Formula  Space group  System  Method  Remark  Result
fcc Ag  -  vacancy-mediated Nb diffusion on the Ag sublattice, path: the lowest for long-range travel  GGA-PBEsol  -  migration barrier 1.10 eV
additional lithium atom in the amorphous W64B20N16 matrix  -  relaxed from the largest voids, site-averaged  r²SCAN  this method missed its lab check; a learned potential made the glass; the glass settled further at some sites; single hops understate the barrier to diffusion  barrier of the easiest single hop 2.18 eV; solution energy at the easiest hop's saddle (against bulk Li) 1.82 eV
ZnF2(110) surface with one added formula unit of ZnF2  -  reaction Zn(HCOO)* + F* + HCOOH(g) → Zn(HCOO)2* + HF(g) at the added Zn atom (originally bonded to 5 F), surface area of 1.65 nm² per cell  ωB97M-V//r2SCAN+rVV10  not checked against measurements  reaction energy of the ligand's uptake -0.53 eV
bond cleavage in HCOOH* to yield HCOO* and H* on Mo(110) with an acetylacetonate adlayer of 2.3 ligands nm⁻²  -  1.75 nm² cell, acac: acetylacetonate  harmonic transition-state theory on optB88-vdW//rev-vdW-DF2  the same calculation in rev-vdW-DF2 missed its lab check on clean surfaces' barriers; the layer has a lower arrangement that the search missed; any barrier to entering the layer is left out  log10 of the reaction probability per collision from the gas (300 °C, if the layer doesn't block it) 0.0
aqueous cleavage of the Si-O bond of Si(CF3)(OH)2-OSiH3 (a cluster model of a low-k film or a silane's monolayer) by OH⁻  -  associative attack at 1 molar etchant, with 3 more water molecules included explicitly  ωB97M-V/C-PCM//B3LYP-D4  this method missed its lab check  Gibbs energy barrier at 25 °C (largest rise from the reactants or any minimum reached first) 43.3 kJ/mol; log10 of the Eyring rate per bond in s⁻¹ (25 °C, 1 mol/L of etchant) 5.2
HfZrO4  Cmmm  Sr on Hf's site  r²SCAN  -  unpaired electrons (charge -1) 1; unpaired electrons (charge -2) 0.0
reaction Ge(GeH3)(OH)2-GeH3 + OH⁻ (Ge-Ge cleavage, aqueous, Ge cluster model)  -  associative attack at 1 molar etchant, with 2 more water molecules included explicitly  ωB97M-V/SMD//B3LYP-D4  this method missed its lab check; the change with temperature is unreliable; ωB97M-V's barriers for Ge and SiGe are far above those from measured etch rates  Gibbs energy barrier at 80 °C (largest rise from the reactants or any minimum reached first) 69.5 kJ/mol; log10 of the Eyring rate per bond in s⁻¹ (80 °C, 1 mol/L of etchant) 2.6
H/Si(111) (H-capped everywhere but the reacting site)  -  band of the Si-H stretch of SiH bonded to three Si (one mode per cell) at the reacting site after the step SiH2Cl2(g) → SiH2Cl* + Cl* (at two neighbouring top atoms (bare Si and bare Si)), in-plane cell area of 1.2 nm²  r2SCAN+rVV10  the product may have lower forms  harmonic wavenumber 2178 cm-1; anharmonic wavenumber (Morse estimate) 2100 cm-1; harmonic wavenumber with D in place of H 1566 cm-1
F-for-O substitution in amorphous In-Zn oxide with 5 In to every 1 Zn  -  total charge +1, fluoride configuration, first shell of F: Zn/In/In at 2.13/2.26/2.29 Å  r²SCAN  a learned potential made the glass  highest harmonic wavenumber of the defect's atoms, with the host held 294 cm-1; Bader charge of that F -0.81 e
ferroelectric t-PbZr0.5Ti0.5O3(001) (P4mm) between (001)-oriented vanadium plates with no voltage across them  -  17 cation planes thick, ending in PbO, ordered alloy, bcc V strained to fit the film, single domain  LDA on r2SCAN+rVV10 geometries  the same calculation in HSE06 missed its lab check; the electrode is strained by up to 5.3%; an interface reacted  electron barrier (interface that the polarization points away from) 0.68 eV; electron barrier (interface that the polarization points toward) 0.36 eV; hole barrier (interface that the polarization points away from) 1.66 eV; hole barrier (interface that the polarization points toward) 1.98 eV
4H polytype SiC(11-20), adsorbed O coverage 0.9 nm⁻² on the initially clean surface  -  reaction 1/2 O2(g) → O(surface), surface area of 1.07 nm² per cell  HSE06//r2SCAN+rVV10  r2SCAN+rVV10 missed its lab check on metals; a rebuilt layer, which a real surface needn't reach; this coverage is unstable against its neighbours, or a lower structure was missed  mean reaction energy (from zero up to this coverage) -2.60 eV
the gas-phase insertion MoH2(EtCp)2 + SiF2 → MoH(SiHF2)(EtCp)2  -  -  ωB97X-D3(BJ)  -  reaction entropy at 298 K and 1 bar -189.4 J/(mol K); zero-point contribution to the reaction enthalpy 11.0 kJ/mol
V_O in amorphous In-Si-O (In:Si = 5:1 at. ratio)  -  averaged over sites  HSE06 + transition-state theory with r2SCAN prefactors  a learned potential made the glass; not checked against measurements  log10 of the lowest-barrier hop's rate per second (charge +2, the vacancy moves, at 100 °C) 3.6; log10 of the lowest-barrier hop's rate per second (charge +2, the vacancy moves, at 250 °C) 6.3; log10 of the lowest-barrier hop's rate per second (charge +2, the vacancy moves, at 400 °C) 7.8
Cu at the W(001)/TiN(001) coincidence interface  -  area per solute 0.80 nm², supercell with 8:9 surface cells, rotation angle 45°, in-plane strains in TiN of -0.2% and -0.2%  r²SCAN  this method missed its lab check; an idealized interface, with no sites tried inside the TiN  Rice-Wang change in the work of separation per solute atom (negative if embrittling) (solute on the TiN fracture surface) 3.15 eV; change in the work of separation per area (solute on the TiN fracture surface) 0.63 J/m²
TaAl3  I4/mmm  D022 structure, under a constant hydrostatic pressure of 8 GPa, in tension along [001], other stresses relaxed, stress and strain counted from the hydrostatic state  RPBE  -  true tensile stress (at 15% tensile strain) 30.9 GPa
(001)-oriented anatase TiO2 after surface hydroxylation (4.7 × 10¹⁴ terminal OH groups/cm²)  -  surface Ti atom (bonded to 6 O; 1.5 Å below the adsorbate-free surface's top heavy atom) beside intact adsorbed trisilylamine, θ = 0.78 nm⁻²  PBEsol ΔSCF on r2SCAN+rVV10 geometries  its lab check passed, but had no case like this; the real surface's full reconstruction is left out; less sure, as electrons probably drifted into a level that the hole pulls down; less sure for a transition metal in a compound  core-level Ti 2p3/2 binding-energy shift (relative to the substrate's own line) -0.17 eV
gaseous MoSF2  -  name: difluorosulfidomolybdenum  G0W0@ωB97X-D3(BJ)//ωB97X-D3(BJ)  not checked against measurements  binding energy of occupied level 13 (counted from the highest, with levels of like energy grouped) 35.8 eV
AlN(10-10) with 1 ML OH atop surface Al and 1 ML H atop surface N (one per site)  -  band of the O-H stretch of OH bonded to Al (one mode per cell) at the reacting site after the step O-H* + HfCl4 → O-HfCl3* + HCl, in-plane cell area of 0.9 nm²  GGA-PBEsol  the product may have lower forms  mean length of the stretching bonds 0.971 Å
(100)-oriented Si0.5Ge0.5 with a 2×1 surface whose dimer atoms each carry one H  -  etch step (*Ge)2(*SiH)Ge• + HCl(g) → (*Ge)2(*SiH)GeCl + H(g) (the dangling bond taking Cl from HCl), simulation cell of 1.22 nm²  r2SCAN+rVV10  one random arrangement of the alloy  zero-point correction to the activation barrier (from the adsorbed state) -0.15 eV; zero-point correction to the transition-state energy (relative to the separated reactants) -0.14 eV; zero-point correction to the adsorption energy before reaction 0.02 eV; zero-point correction to the reaction energy (from the separated reactants to the separated products) -0.15 eV
Cl interstitial near the SiO2/Si3N4 interface  -  site in a-SiO2 at 2.5 Å from interface no. 2, bound to 1 N in the +1 state and to 1 Si in the -1 state  r²SCAN  one site in one model; the same calculation in HSE06 missed its lab check  transition level above valence band of amorphous Si3N4 (0/-1) 0.62 eV
amorphous In-Ga oxide (In:Ga = 1:1)  -  O atom (bonded to 2 In and 2 Ga; 2.11 Å from the defect) at an O vacancy (charge +2; the missing O was bonded to 3 In and 1 Ga; nearest metals In at 2.0 Å, In at 2.1 Å, Ga at 2.3 Å, In at 2.5 Å and Ga at 3.3 Å)  HSE06 on r2SCAN geometries  such values missed their lab check; a learned potential made the glass  quadrupole coupling C_Q of ¹⁷O -1.91 MHz
reconstructed F-terminated amorphous HfO2  -  recoil ejection of F from the surface, one trajectory with 10.02 eV imparted along the outward normal to F lying 1.66 Å below the uppermost atom and held to the surface by 2 F-Hf bonds, 1.19 nm² surface cell at 0 K  r2SCAN molecular dynamics  a learned potential made the glass  magnetic moment within the F's atomic spheres (at 5.45 fs) 0.00 μB; magnetic moment within the F's atomic spheres (at 11.47 fs) 0.00 μB; magnetic moment within the F's atomic spheres (at 17.28 fs) 0.00 μB; magnetic moment within the F's atomic spheres (at 25.46 fs) 0.00 μB; magnetic moment within the F's atomic spheres (at 34.97 fs) 0.28 μB; magnetic moment within the F's atomic spheres (at 43.86 fs) 0.36 μB
amorphous InGaZnO_x (In/Ga/Zn molar ratio 2/1/3)  -  O atom (bonded to 1 In and 2 Zn at 1.89 to 2.07 Å), undefected host, quenched structure no. 5  r2SCAN with semicore states  such values missed their lab check; a learned potential made the glass  quadrupole coupling C_Q of ¹⁷O 4.08 MHz
TaN  P-62m, No. 189  vacancy-mediated Hf diffusion, occupying the Ta lattice site, associated with a missing Ta atom  r²SCAN  this method missed its lab check; may not be converged with the cell's size  activation energy of diffusion at a fixed vacancy concentration 3.80 eV